r2SCAN+rVV10 predicts that the reaction N-H* + Ga(NMe2)3 → N-Ga(NMe2)2* + HNMe2 (first ligand exchange) on β-Si3N4(0001) surface with 6.0 NH2/nm² and 6.0 NH/nm² (simulation cell of area 1.50 nm²) (remark: charges from the smooth valence density) has a Bader charge of the reacting H atom at the transition state of 0.48 e and a Bader charge of the reacting Ga atom at the transition state of 1.67 e.
r2SCAN+rVV10 gives the reaction O-H* + Sn(dmamp)2 → O-Sn(dmamp)* + Hdmamp (first ligand exchange; dmamp = 1-dimethylamino-2-methyl-2-propoxo) on hydroxylated rutile SnO2(110) with 4.7 terminal OH and 4.7 μ-OH per nm² (surface supercell of 1.29 nm²) (remark: crowded by its periodic images; sensitive to the slab's thickness) a Bader charge of the reacting H atom at the transition state of 0.61 e, a Bader charge of the reacting Sn atom at the transition state of 2.19 e and a Bader charge of the reacting N atom at the transition state of -1.10 e.
r2SCAN+rVV10 predicts that the reaction O-H* + ZnEt2 → O-ZnEt* + C2H6 (first ligand exchange) on hydroxylated hexagonal La2O3(0001), with 10.0 OH per nm² (1.20 nm² cell) has a Bader charge of the reacting H atom at the transition state of 0.48 e, a Bader charge of the reacting Zn atom at the transition state of 1.04 e and a Bader charge of the reacting C atom at the transition state of -0.35 e.
r2SCAN+rVV10 gives the reaction O-H* + V(NMe2)4 → O-V(NMe2)3* + HNMe2 (first ligand exchange) on hydroxylated alpha-Al2O3 (0001) surface with 15.3 bridging OH groups per square nanometre (surface supercell of 1.37 nm²) a Bader charge of the reacting H atom at the transition state of 0.50 e, a Bader charge of the reacting V atom at the transition state of 1.89 e and a Bader charge of the reacting N atom at the transition state of -1.16 e.
r2SCAN+rVV10 predicts that the reaction Ga(C2H5)2* → GaC2H5* + H* + C2H4(g) (β-hydride elimination; the group's β H atom goes to a surface Ga atom that is three or more bonds from its site) at two bonded surface atoms (Ga-H and As-Ga(C2H5)2) on otherwise clean (110)-oriented GaAs surface (surface supercell of 1.35 nm²) has a Bader charge of the reacting H atom at the transition state of -0.34 e.